We ran rev-vdW-DF2 with HSE06 band edges on interstitial Ta in wurtzite GaN (space group P63mc) (with the pure elements as reservoirs) (remark: a lower state may be missing; an unsure finite-size correction; the guest may have taken a host atom's site; not checked against measurements) and found that its formation energy with the Fermi level at midgap is 6.15 eV and its most stable charge state with the Fermi level at midgap is 3 e.